First-principles data

With DFT-PBEsol, we obtain for the (110) surface of Pd5Zn4Al (P4/mmm) (8.8 Å film) a calculated VBM–CBM gap of 0.0 eV.
With DFT-HSE06, we obtain for NiAgIn2(010) (Imm2, No. 44) (8.6 Å film) a calculated VBM–CBM gap of 0.0 eV.
Calculations on Zr3C2 (R-3m) with DFT-HSE06 yield a calculated VBM–CBM gap of 0.0 eV.
Calculations on CaMgTe2Mo2O12 (P-4, No. 81) with DFT-r2SCAN yield a calculated VBM–CBM gap of 3.3 eV.
Calculations on BaIrIn2(11-20) (R3m, No. 160) (7.0 Å film) with HSEsol yield a calculated VBM–CBM gap of 0.0 eV.
Calculations on ordered Zr0.5Ti0.5GeO4(010) (Cmm2, No. 35) (9.8 Å film) with DFT-PBEsol yield a calculated VBM–CBM gap of 1.3 eV.
With DFT (LDA), we obtain for ZrCd3(111) (Pm-3m, No. 221) (7.5 Å film) a calculated VBM–CBM gap of 0.0 eV.
Calculations on Sr2PdNiAs4(110) (Amm2, No. 38) (7.8 Å film) with HISS yield a calculated VBM–CBM gap of 0.0 eV.